Ni2PdPt [R3m] / DFT-PBEsol / net spin moment: 0.5 Bohr magnetons per atom
Ge7Si5 [C2] / DFT-PBEsol (remark: doubtful) / conduction-band effective mass: 0.26 mₑ
ordered Cd0.5Zn0.5Se0.25Te0.75 [R3m] / DFT-PBE / formation energy from the elements: -0.5 eV atom⁻¹
Ni2Pt [Immm] / DFT-PBEsol / net spin moment: 0.6 Bohr magnetons per atom
ordered Ta0.25Nb0.75Se2 [P3m1] / DFT-PBE (remark: doubtful) / D(E) averaged from about 0.4 eV below to about 0.4 eV above EF: 0.690 states/eV per atom
BLiSe2 [P3m1] / DFT-PBE / lowest ω_opt(Γ) (< 0 if imaginary): 61.75 cm⁻¹
B3N4Sc [P-6m2] / DFT (LDA) / D(E) averaged from about 0.2 eV below to about 0.2 eV above EF: 0.256 states/eV per atom
PbS2Zn [R-3m] / DFT-PBEsol / lattice constant a: 3.818 Å / unit cell dimension c: 19.28 Å / crystal density: 6.891 g cm⁻³ / mean distance to the closest neighbouring atom: 2.651 Å